Simulation summary

Li3LuBr6 in C2/c by r²SCAN+rVV10 shifted to the HSE06 gap -> refractive index at long wavelengths 1.85, electronic permittivity 3.44, refractive index at 589 nm 1.89, birefringence at long wavelengths 0.013, birefringence at 589 nm 0.014, Abbe number 35